Computed values

A (103) slab of barium lutetium oxide Ba3Lu2O6 [I4/mmm, No. 139] (top layer Ba, then 2 O) was studied in DFT-r2SCAN, where its outward shift δz of outer Ba atoms with respect to mid-slab equals -0.20 angstrom.
Within DFT-r2SCAN, a (001) slab of copper selenide CuSe [Cmcm, No. 63] (top layer Se, then Cu) is found to have an outward shift δz of outer Se atoms with respect to mid-slab of 0.11 angstrom.